We ran PET-OMat-S+D3(BJ) (machine-learned potential) on ordered Ba0.8Ca0.2S in I4/mmm, #139 and found that its single-crystal elastic constant C44 is 18.17 GPa, its Poisson's ratio (Hill) is 0.259, its polycrystalline P-wave velocity is 4.478 km/s, its vt (polycrystal) is 2.555 km/s and its Debye temperature derived from elastic moduli is 269.6 K.
When FePtNi2 in F222, #22 is calculated with PBEsol, the mean atomic volume is 11.9 Å³ per atom.
We ran rVV10 on SrBi2O4 in C2/m, #12 (biaxially strained by +1.5% in the (100) plane, cell otherwise fixed) and found that its lowest optical phonon frequency at Γ (imaginary shown as negative) is 36.18 cm-1.
When Sc4SiSe3 in I4/mmm is calculated with PBEsol, the lowest optical phonon frequency at Γ (imaginary shown as negative) is 95.11 cm-1.